Computed values

We ran r2SCAN+U on KCaCuMg2V3O12 (C2/c) and found that its mean atomic volume is 12.9 A^3/atom.

We ran r2SCAN meta-GGA on Ba2V2O7 (P-1, no. 2) and found that its mean atomic volume is 16.4 A^3/atom.

We ran r2SCAN meta-GGA on YCo2GaC (Cmcm) and found that its mean atomic volume is 13.7 A^3/atom.

We ran r2SCAN meta-GGA on Sc4Fe3Ga16 (P4/mmm, no. 123) and found that its mean atomic volume is 16.3 A^3/atom.